Calculations on a rhenium-for-tin substitution in rutile SnO2 (P42/mnm) (charge +2, spin 1/2, about D2h symmetry, nucleus: Sn with 6 O at 2.04 to 2.17 Å, 3.76 Å from the atom with the most spin, mean of 4 alike) with r2SCAN on HSE06 geometries (remark: the isotropic part lacks core polarization) yield an isotropic ¹¹⁹Sn hyperfine coupling a of -107 MHz and an axial ¹¹⁹Sn hyperfine coupling b (A∥ = a + 2b) of -5.25 MHz.